r²SCAN gives Y3Sc3IrSi2 (P-62m) a density of 5.31 g/cm^3.
r²SCAN+U gives FeHfS$_3$O$_{12}$ (Cc, no. 9) a density of 3.47 g/cm^3.
r²SCAN gives Ru$_3$La$_2$Ge$_5$ (Ibam, no. 72) a density of 8.40 g/cm^3.
r²SCAN gives Cu$_4$CaAs$_3$ (P4/mmm, no. 123) a density of 6.46 g/cm^3.
r²SCAN+U predicts that VSnSr$_2$O$_6$ (P2$_1$/c, no. 14) has a density of 5.90 g/cm^3.
r²SCAN gives Pd$_5$Sc$_6$Si (Cmmm, no. 65) a density of 6.42 g/cm^3.
r²SCAN predicts that AuAsF$_6$ (C2/c, no. 15) (remark: elastically unstable) has a density of 5.47 g/cm^3.
r²SCAN predicts that IrSi$_{64}$ (P$\bar{4}$3m, no. 215) has a density of 2.55 g/cm^3.
r²SCAN+rVV10 gives BiSnIn (F$\bar{4}$3m, no. 216) (remark: elastically unstable) a density of 7.43 g/cm^3.
r²SCAN gives Cu2O(SeO4) (C2/c) a density of 5.02 g/cm^3.
r²SCAN+U+rVV10 gives NiTeF2 (R-3m) (remark: elastically unstable) a density of 5.00 g/cm^3.
r²SCAN predicts that AuNb(PO4)2 (C2/m) has a density of 4.12 g/cm^3.
r²SCAN predicts that In$_4$AuAg$_3$Sr$_2$ (P$\bar{4}$m2, no. 115) has a density of 7.57 g/cm^3.
r²SCAN predicts that Bi$_2$Ba$_3$TeO$_9$ (P$\bar{3}$c1, no. 165) has a density of 7.39 g/cm^3.
r²SCAN predicts that Ga$_2$Rh$_4$NiCr (P4/mmm, no. 123) has a density of 10.4 g/cm^3.
r²SCAN gives SrNi3Au2 (P6/mmm) a density of 10.7 g/cm^3.
r²SCAN+rVV10 gives SnTeSe$_3$ (P6$_3$mc, no. 186) a density of 5.83 g/cm^3.
r²SCAN gives MgNiIn5 (P4/mmm) (remark: elastically unstable) a density of 7.07 g/cm^3.
r²SCAN predicts that AgTi$_3$N (Pm$\bar{3}$m, no. 221) has a density of 6.24 g/cm^3.
r²SCAN predicts that AgScS2 (R3m) (remark: elastically unstable) has a density of 4.61 g/cm^3.
r²SCAN predicts that V$_2$InYO$_8$ (I$\bar{4}$m2, no. 119) has a density of 4.70 g/cm^3.
r²SCAN gives Sr2Pt3ZnSb4 (P-4m2) a density of 9.23 g/cm^3.
r²SCAN predicts that Ti$_8$CaSr$_7$O$_{24}$ (Pm$\bar{3}$m, no. 221) has a density of 4.97 g/cm^3.
r²SCAN+rVV10 predicts that CsPH2 (Imm2) (remark: elastically unstable) has a density of 2.68 g/cm^3.